| crystal | space group | method | remark | highest Γ-point phonon frequency [1/cm] |
|---|---|---|---|---|
| PdSc3O | I4/mcm | MACE-MPA-0 (machine-learned potential) | without LO-TO splitting | 326 |